Q: What does LAK on r2SCAN geometries give for CdTe (space group F-43m) doped with 2.3×10²⁰ cm⁻³ P occupying 1.56% of the Te sublattice (neutral dopants in a periodic supercell, lattice constants fixed at the undoped r2SCAN+rVV10 values, without SOC) (remark: not checked against measurements)?
A: The E$_{V}$ − E$_{F}$ is 0.077 eV and the conduction band minimum relative to the Fermi level is 1.465 eV.

Q: What does r²SCAN give for SiGe (space group F-43m) doped with 7.3×10²⁰ cm⁻³ Cd occupying 3.12% of the Ge sublattice (ordered alloy, periodic dopants in charge state q = 0, undoped lattice parameters from r2SCAN, w/o SOC) (remark: not checked against measurements)?
A: The Fermi level position below the valence band maximum of the undoped host at the same hole concentration with a jellium background is 0.447 eV.